DFT results

harmonic transition-state theory on RPBE//rev-vdW-DF2 predicts that the transfer of one hydrogen atom from adsorbed Mo(NH2)(PF3) to the Mo/N-terminated β-Mo2N(001) surface to leave adsorbed Mo(NH)(PF3) has a log10 of the forward rate constant in s⁻¹ at 200 °C of 1.0, a log10 of the forward rate constant in s⁻¹ at 300 °C of 3.1, a log10 of the forward rate constant in s⁻¹ at 400 °C of 4.6 and a 300 °C reverse rate constant per site at unit coverages, log10(k/s⁻¹) of 2.5.
r2SCAN ΔSCF on r2SCAN+rVV10 geometries predicts that a C atom (bonded to 3 F and C; one of 2 alike) of intact adsorbed hexafluoroacetylacetone (enol) on TiN(111), with a full layer of O in the places of the next N, and H on one O in three (coverage 1.08 per nm²) (remark: its lab check passed, but had no case like this; an idealized termination; a bond of the surface opens) has an EB(C 1s) (EF = 0, calibrated to one experimental line) of 291.94 eV.
scalar-relativistic ωB97M-V gives an isolated pair of neutral In and Xe atoms (lowest electronic state found, relative to the separate atoms) (remark: not checked against measurements) an interaction energy ΔE_int at 0.35 Å of 9599.5 eV, an interaction energy ΔE_int at 0.4 Å of 6716.1 eV, an interaction energy ΔE_int at 0.45 Å of 4867.5 eV, an interaction energy ΔE_int at 0.5 Å of 3604.8 eV, an interaction energy ΔE_int at 0.6 Å of 2038.0 eV and an interaction energy ΔE_int at 0.7 Å of 1200.7 eV.
r2SCAN meta-GGA predicts that oxygen vacancy in amorphous InGaZnO4 (cooling rate 270 K/ps) (mean over O[1In+3Zn] environments) (remark: a learned potential made the glass; not checked against measurements) has an energy relative to the mean O site, charge state +2 of 0.07 eV.
r2SCAN+rVV10//rev-vdW-DF2 gives CH3C(O)CHCCH2 adsorbed on Sc/Si-terminated ScSi(010) (axes c < a < b) (remark: the same calculation in rev-vdW-DF2 missed its lab check; the program warned about an electronic state) an energy of adsorption (negative = exothermic) of -3.95 eV and a ΔE_form with CH4, H2O and H2 gases as the energy reference of 4.17 eV.
r2SCAN+rVV10 predicts that the short-circuited CoSi2(001)/wz-AlN(0001)/CoSi2(001) heterostructure with each electrode terminated by its Si plane (t = 8 cation planes, CoSi2 (C1, fluorite) strained to film, abrupt, single-domain) (remark: not checked against measurements) has an average out-of-plane polar displacement of cations relative to anions in the bulk of 0.59 Å.
r2SCAN + dilute-defect thermodynamics gives Si vacancy in Ru2Si [Pnma] (remark: not checked against measurements) a low-temperature effective formation energy at exact stoichiometry of 2.82 eV.
r2SCAN ΔSCF gives a Ga atom (with a share of the trapped electrons; neighbours O at 1.86, 1.92 and 1.96 Å; nearest metal Ga at 2.49 Å; 1.59 Å from the defect) at an O vacancy (charge 0; the missing O was bonded to 3 Ga; nearest metals Ga at 1.6 Å, Ga at 1.6 Å, Ga at 1.9 Å, Ga at 3.4 Å and Ga at 3.5 Å) in Ga2O3 (amorphous) (remark: not checked against measurements; a learned potential made the glass) a XPS chemical shift ΔEb of the Ga 2p level relative to its mean in the defect-free film of 0.03 eV.
harmonic transition-state theory on r2SCAN+rVV10//rev-vdW-DF2 predicts that the reaction SiCl3N(C(CH3)(NCH3))(CH3)* → SiCl2N(C(CH3)(NCH3))(CH3)* + Cl* on Ru/Si-terminated CsCl-type RuSi(110) (remark: the same calculation in rev-vdW-DF2 missed its lab check on barriers; an adsorbed state has a lower form, perhaps behind a barrier; a lower, chelated state may have been missed) has a log10 of the forward rate constant in s⁻¹ at 200 °C of 3.4, a log10 of the forward rate constant in s⁻¹ at 300 °C of 4.9 and a log10 of the forward rate constant in s⁻¹ at 400 °C of 6.0.
rev-vdW-DF2 predicts that atomic N adsorbed on Ir(111) precovered with 7.8 CH per nm² (1.03 nm² cell) (remark: this method missed its lab check on clean surfaces) has a reaction energy of formation from gaseous NH3 and gaseous H2 of 1.21 eV and a ΔΔE_ads vs. clean surface (positive = weaker binding) of 0.72 eV.
DD-r2SCAN predicts that As_{O} in quartz (silicon dioxide) [P3221, no. 154] (spin magnetic moments of 1 and 0 μB in charge states +2 and +1, respectively, metastable in charge state +1) (remark: it has rearranged away from the named sites; a lower electronic state was found; a lower state was found; such values missed their lab check) has a reorganisation energy λ for q = +2, starting at the q = +1 equilibrium geometry of 1.04 eV, a SHR in charge state +2, from the geometry of charge state +1 of 23, an effective vibrational quantum ħΩ at charge +2 along the generalized coordinate Q between charge states +2 and +1 of 35 meV, a reorganisation energy λ for q = +1, starting at the q = +2 equilibrium geometry of 1.05 eV, a SHR in charge state +1, from the geometry of charge state +2 of 24 and an effective vibrational quantum ħΩ at charge +1 along the generalized coordinate Q between charge states +2 and +1 of 33 meV.
r2SCAN meta-GGA gives a Zn atom (neighbours O at 1.85, 1.90 and 1.99 Å; nearest metal Zn at 2.95 Å; 2.43 Å from the defect) at an O vacancy (charge +1; the missing O was bonded to 1 In, 1 Ga and 1 Zn; nearest metals In at 2.1 Å, Ga at 2.2 Å, Zn at 2.4 Å, Zn at 3.2 Å and Ga at 3.2 Å) in amorphous In-Ga-Zn oxide (In:Ga:Zn = 1:3:6) (remark: not checked against measurements; a learned potential made the glass; it may ionize in a larger cell; the isotropic part lacks core polarization; this form is never the stable one in HSE06) an isotropic part of the ⁶⁷Zn hyperfine interaction of 12.9 MHz, a ⁶⁷Zn HFC tensor principal value of least magnitude of 10.2 MHz, an intermediate-magnitude principal component of the zinc-67 hyperfine interaction of 12.0 MHz and a largest-magnitude principal value of the ⁶⁷Zn hyperfine tensor of 16.5 MHz.
CCSD(T) with measured sublimation enthalpies and rev-vdW-DF2's formation energy of the solid gives the reaction Ti(N(CH3)2)2Cl2(g) + Si2Cl6(g) + 3 H2(g) → TiSi2(s) + 2 CH3NCH2(g) + 8 HCl(g) a reaction enthalpy ΔH at T = 298 K of 7.98 eV.
LAK gives bismuth iridate pyrochlore (r2SCAN-optimized geometry) a G/A (ballistic) across (001) of 0.330 ×10¹⁵ S/m², a G/A (ballistic) across (110) of 0.332 ×10¹⁵ S/m² and a G/A (ballistic) across (111) of 0.314 ×10¹⁵ S/m².
r2SCAN meta-GGA gives a Ga atom (neighbours O at 1.85, 1.88, 1.92 and 2.00 Å; nearest metal Ga at 3.18 Å; 1.77 Å from the defect) at an O vacancy (charge +1; the missing O was bonded to 1 In and 2 Ga; nearest metals Ga at 1.8 Å, In at 2.0 Å, Ga at 2.5 Å, Ga at 3.4 Å and Ga at 3.5 Å) in amorphous In-Ga mixed oxide with a molar In-to-Ga ratio of 1:5 (remark: not checked against measurements; a learned potential made the glass; this method's Ga and In couplings were 30 to 70% too small in two measured radicals; the isotropic part lacks core polarization) an isotropic component of the ⁶⁹Ga hyperfine coupling tensor of 516 MHz, a gallium-69 principal hyperfine value of least magnitude of 501 MHz, an intermediate-magnitude principal value of the ⁶⁹Ga hyperfine tensor of 503 MHz and a principal ⁶⁹Ga hyperfine coupling constant of largest magnitude of 544 MHz.
r2SCAN ΔSCF on r2SCAN+rVV10 geometries predicts that a C atom (bonded to 3 H and N) of intact adsorbed MeNH2 on bare Cu(111) (coverage 1.14 per nm²) (remark: not checked against measurements) has a core-level C 1s binding-energy shift (relative to C bonded to 3 H and N in gaseous MeNH2, after adding the adsorbate-free surface's work function) of -0.76 eV, an initial-state part of the C 1s shift (relative to C bonded to 3 H and N in gaseous MeNH2, after adding the adsorbate-free surface's work function) of 1.66 eV and a final-state (screening) part of the C 1s shift (relative to C bonded to 3 H and N in gaseous MeNH2, after adding the adsorbate-free surface's work function) of -2.42 eV.
r2SCAN+rVV10//rev-vdW-DF2 predicts that an adlayer of atomic P on Si-terminated Mo3Si(110) (1.35 nm² cell) (remark: not checked against measurements; at best metastable in rev-vdW-DF2) has an average formation energy per adsorbate with respect to PH3 and H2 gases, 17.7 adsorbates/nm² of -0.29 eV and an average formation energy per adsorbate with respect to PH3 and H2 gases, 18.5 adsorbates/nm² of -0.22 eV.
RPBE on rescaled rev-vdW-DF2 geometries predicts that substitutional B on one Si site 1.9 Å below the Si-terminated PtSi(011) surface (b < a < c setting) (remark: the same calculation in rev-vdW-DF2 missed its lab check on pure metals) has a substitutional impurity formation energy (μ_B set by gaseous BH3 minus 3/2 H2, μ_Si by bulk solid Si) of 0.45 eV and an E_segr from a like site at 5.1 Å depth to this site (negative if exothermic) of -0.10 eV.
DFT (PBEsol) predicts that the ~[0.61 -0.59 0.55] fault (initially a 1/2[1 -1 1](2 3 1) APB) in RuAl (CsCl structure) (remark: not checked against measurements; it slid to another displacement vector as it relaxed) has an anti-phase boundary energy of 0.843 J/m2.
HISS gives a near-interface Si dangling bond with three C neighbours in SiO2 on the polar 4H-SiC surfaces (0.8 Å into the 4H-SiC from interface 1, the Si face, (0001), of 4H-SiC against SiO2, total charge 0, reaction: Si• + HCl → Si-Cl + H) (remark: one path at one site in one model; the released atom ends up bonded, not free; an end point may not be fully relaxed; the reactants have a lower arrangement; not checked against measurements) an activation energy of the forward reaction of 1.55 eV and a ΔE_rxn of -1.20 eV.
RPBE//rev-vdW-DF2 predicts that MoO2Cl2(ads) → MoO2Cl(ads) + Cl(ads) on tetragonal MoSi2(110) (Mo/Si termination) (remark: this method puts whole depositions too far uphill) has a reaction energy E_rxn, non-interacting separate adsorbates of -0.08 eV.
BEEF-vdW on rescaled rev-vdW-DF2 geometries predicts that the Si-terminated (112) slab of tetragonal WSi2 with Ge substituted at one Si site 0.5 Å below the surface (remark: the same calculation in rev-vdW-DF2 missed its lab check on pure metals) has an E_sub (Ge replacing Si, solid Ge and Si as references) of 0.07 eV and an E_segr from a like site at 4.4 Å depth to this site (negative if exothermic) of -0.70 eV.
r2SCAN-D4//ωB97X-D3(BJ) gives the gas-phase ion-pair dissociation e⁻ + MoFCl3 → MoFCl2⁺ + Cl⁻ + e⁻ (remark: not checked against measurements) a thermochemical onset at 0 K of 8.93 eV.
HSE06 on r2SCAN geometries gives an O atom (neighbours Ga at 1.80 Å (which has 3 O), In at 2.11 Å (5 O), In at 2.11 Å (5 O); 3.14 Å from the defect) at an O vacancy (charge +1; the missing O was bonded to 3 In and 1 Ga; nearest metals Ga at 1.9 Å, In at 2.3 Å, In at 2.5 Å, In at 2.8 Å and In at 3.5 Å) in a-InGaZnO (In:Ga:Zn = 10:1:1) (remark: a learned potential made the glass; this form is never the stable one in HSE06) a s contribution to the local spin moment in the PAW sphere of 0.005 electrons and a l = 1 projected spin population in the atom's PAW augmentation sphere of 0.034 electrons.